At the PBEsol level, the band of the umbrella of GeH3 bonded to Ge (one mode per cell) at the reacting site after the step GeH4(g) → GeH3* + H* (at the two atoms of one dimer (bare Si and bare Ge)) on Si(001)-(2×1):H surface (termination intact outside the sites involved) (cell area 2.4 nm²) (remark: the product may have lower forms) shows a band position (harmonic approximation) of 733 cm-1.